First-principles data

formula	case	method	remark	result
SiOCN glass (H atomic fraction 11%, model stoichiometry Si₄₀O₄₀N₁₈C₁₀H₁₄)	reaction Si-O + H2O → Si-OH + H-O of one molecule with one Si-O bond, one 1.67 Å bond chosen for a low-energy final state, first coordination shell 3 O + 1 C around the attacked Si and 2 Si around the leaving O, whose bond angle is 172°	transition-state theory on r²SCAN+rVV10	not checked against measurements; the glass is a bond-switching model; no tunnelling or back reaction	common logarithm of the preexponential factor A in s⁻¹ (T = 25 °C, zero-point contribution included) 12.3; log10 of the rate constant in s⁻¹ from the pre-reaction complex at 400 °C -0.5; log10 of the number of reactions per bond per second at 400 °C when equilibrated with the gas at 1 bar -2.9; common logarithm of the preexponential factor A in s⁻¹ (T = 400 °C, zero-point contribution included) 11.5; log10 of the rate constant in s⁻¹ from the pre-reaction complex at 900 °C 4.3; log10 of the number of reactions per bond per second at 900 °C when equilibrated with the gas at 1 bar 0.4
amorphous hydrogenated silicon carbonitride (a-SiCN:H) containing 39 at.% hydrogen (Si₃₆N₂₂C₂₈H₅₄ model)	reaction Si-N + HCl → Si-Cl + H-N of one molecule with one Si-N bond, one typical site, r(Si–N) = 1.77 Å, CN of attacked Si = 3 N + 1 C, CN of leaving N = 3 Si, θ(Si–N–Si) = 118°, 122° from the reacting bond	transition-state theory on r²SCAN+rVV10	not checked against measurements; the glass is a bond-switching model; the highest of 2 saddles; the molecule is no longer intact at the start; rough, as the saddle's unstable mode wasn't resolved; no tunnelling or back reaction	common logarithm of the preexponential factor A in s⁻¹ (T = 25 °C, zero-point contribution included) 12.4; log10 of the rate constant in s⁻¹ from the pre-reaction complex at 400 °C 6.4; common logarithm of the preexponential factor A in s⁻¹ (T = 400 °C, zero-point contribution included) 12.5; log10 of the rate constant in s⁻¹ from the pre-reaction complex at 900 °C 9.0; common logarithm of the preexponential factor A in s⁻¹ (T = 900 °C, zero-point contribution included) 12.5
amorphous phase of Si₂N₂O	reaction Si-O + HF → Si-F + H-O of one molecule with one Si-O bond, scission of one 1.63 Å bond chosen for its low-lying transition state, with 3 O and 1 N around the attacked silicon and 2 Si subtending 122° at the leaving oxygen	transition-state theory on r²SCAN+rVV10	not checked against measurements; a learned potential made the glass; the attacked bond doesn't fully break; no tunnelling or back reaction	common logarithm of the preexponential factor A in s⁻¹ (T = 900 °C, zero-point contribution included) 12.6
organosilicate glass (SiCOH) with CH3/Si = 1 (Si₂₂C₂₂O₃₃H₆₆ model)	reaction Si-O + HBr → Si-Br + H-O of one molecule with one Si-O bond, at one 1.64 Å bond picked for a low transition state, with the attacked Si bonded to O at 1.61, O at 1.64, O at 1.64 and C at 1.84 Å, and the leaving O to 2 Si at an angle of 127° to the bond	transition-state theory on r²SCAN+rVV10	not checked against measurements; the glass is a bond-switching model; rough, as the saddle's unstable mode wasn't resolved; no tunnelling or back reaction	common logarithm of the preexponential factor A in s⁻¹ (T = 900 °C, zero-point contribution included) 11.6